crystal  space group  case  functional  remark  result
CuAuAgIn  I$\bar{4}$m2, no. 119  keeping the PdAuAgIn lattice  GGA-PBEsol  -  density of states within about 0.2 eV of the Fermi level 0.303 states/eV per atom; mean Fermi velocity 11.91 10⁵ m/s
TaHf2W3  P4/mmm  -  r²SCAN  -  density of states within about 0.2 eV of the Fermi level 1.243 states/eV per atom
MgRuPd$_{2}$  P4/mmm, no. 123  -  rVV10  -  density of states within about 0.2 eV of the Fermi level 1.337 states/eV per atom; mean Fermi velocity 2.714 10⁵ m/s
Au7Ga  Fm-3m  -  r2SCAN+SOC  -  density of states within about 0.2 eV of the Fermi level 0.323 states/eV per atom
Ti$_{3}$S$_{3}$Se$_{2}$Te  R3, no. 146  -  GGA-PBEsol  -  density of states within about 0.2 eV of the Fermi level 0.332 states/eV per atom
Co$_{2}$Fe$_{3}$  C2/m, no. 12  biaxially strained by -2.4% in the (001) plane  N12  -  density of states within about 0.2 eV of the Fermi level 0.922 states/eV per atom; spin polarisation near the Fermi level -52.58 %; largest spin moment on one atom 2.469 μB; energy relative to the unstrained cell 17.03 meV/atom; mean in-plane stress, positive in tension -10.37 GPa
Co4Zn  I4/m  at 12 GPa  GGA-PBEsol  -  density of states within about 0.2 eV of the Fermi level 1.118 states/eV per atom; spin polarisation near the Fermi level -63.79 %; largest spin moment on one atom 1.468 μB
Ti$_{2}$Ni$_{3}$  C2/m, no. 12  keeping the Ti$_{2}$Pt$_{3}$ lattice  DFT-LDA  -  density of states within about 0.2 eV of the Fermi level 1.158 states/eV per atom
YZnBC  P4/nmm  -  GGA-PBEsol  -  density of states within about 0.2 eV of the Fermi level 0.317 states/eV per atom; shear modulus (Hill average) 81.29 GPa; Young's modulus (Hill average) 201.6 GPa; elastic constant C11 226.6 GPa; elastic constant C12 106.8 GPa; elastic constant C13 55.15 GPa
VRuPtAu  Pmmm, no. 47  biaxially strained by -1.5% in the (100) plane  r²SCAN  doubtful  density of states within about 0.2 eV of the Fermi level 0.760 states/eV per atom; mean Fermi velocity 3.293 10⁵ m/s; spin polarisation near the Fermi level 73.97 %; largest spin moment on one atom 1.691 μB; energy relative to the unstrained cell 6.273 meV/atom; mean in-plane stress, positive in tension -4.720 GPa
MgC2  P6/mmm  on the lattice of MgB2  GGA-PBEsol  -  density of states within about 0.2 eV of the Fermi level 0.427 states/eV per atom; mean Fermi velocity 7.561 10⁵ m/s; Drude plasma energy (mean over directions) 9.000 eV; Drude plasma energy (in the basal plane) 10.30 eV; Drude plasma energy (along c) 5.537 eV; resistivity times mean free path, ρλ (mean over directions) 5.243 10⁻¹⁶ Ω m²
TiNi$_{2}$  Fd$\bar{3}$m, no. 227  ε_[001] = +0.8%, uniaxial  GGA-PBEsol  -  density of states within about 0.2 eV of the Fermi level 1.328 states/eV per atom; energy relative to the unstrained cell 0.519 meV/atom; uniaxial stress, positive in tension 1.702 GPa
TiSnS2Te2  P3m1  -  DFT-LDA  -  density of states within about 0.2 eV of the Fermi level 0.391 states/eV per atom
Y$_{4}$C$_{2}$SbAs  P$\bar{6}$m2, no. 187  -  BLYP  -  density of states within about 0.2 eV of the Fermi level 0.315 states/eV per atom
Rh$_{2}$ZnAl  P4/mmm, no. 123  -  SCAN  -  density of states within about 0.2 eV of the Fermi level 0.245 states/eV per atom; mean Fermi velocity 8.198 10⁵ m/s
zirconium monosulfide (ZrS)  P4/nmm, no. 129  biaxially strained by -1% in the (001) plane  DFT-LDA  -  density of states within about 0.2 eV of the Fermi level 0.656 states/eV per atom; mean Fermi velocity 5.012 10⁵ m/s; energy relative to the unstrained cell 4.022 meV/atom; mean in-plane stress, positive in tension -3.687 GPa